Calculated properties

compound, symmetry, case, functional, remark, result
W5RuPt4(110) surface, "P4/mmm, #123", 7.7 Å film, DFT (PBEsol), -, work function 4.8 eV
ordered Cs0.5Rb0.5YSe2(11-20) surface, "P-6m2, #187", 10.4 Å film, N12-SX, -, electron affinity 1.7 eV
Co5NiCu, "R3m, #160", -, PET-OMat-S (machine-learned potential), -, bulk modulus 177 GPa
delta′-niobium(III) nitride, -, "point defect Pt_Nb, 1 in 18", HSE03, -, density of states within about 0.4 eV of the Fermi level 0.158 states/eV per atom
Ti3Zn3N, "Fd-3m, #227", "point defect Mg_Zn (6-fold site), 1 in 12", SevenNet-l3i5 (machine-learned potential), -, substitution energy 0.8 eV
Sr4Ca2SnGeTe8, C2/m, -, vdW-DF, doubtful: it includes the strain energy of another functional's geometry, energy of mixing from Sr2CaSnTe4 and Sr2CaGeTe4 in the P2/m structure 1.687 meV/atom
Zr5Ti3Pd2Au2, Imm2, -, r2SCAN+SOC, -, volume 19 Å³/atom
Mg2TiO4 (dimagnesium titanate), "P4122, #91", "point defect Bi_Mg (6-fold site), 1 in 8", DFT (PBEsol), -, net spin moment of the cell 0.999 μB; largest spin moment on one atom 0.364 μB
Sr2CoCuP2(11-20) surface, "P-6m2, #187", 7.8 Å film, hybrid DFT (HSE06), doubtful: it includes the strain energy of another functional's geometry, surface energy 0.5 J/m2
Ga3Al2P3Sb2, R3m, "Ge substituting for Al (next to 4 P), 12.5% Ge", DFT (r2SCAN), -, lattice constant a 4.073 Å; lattice constant c 49.67 Å; mean distance from the doped site to its 4 nearest neighbours 2.476 Å; change in volume per atom 0.463 %
TiPtCuAl, F-43m, "(110) surface, 8.6 Å film", DFT (r2SCAN), -, work function 4.4 eV
LaScNi2Si2, "P-3m1, #164", -, DFT (r2SCAN), -, volume 18 Å³/atom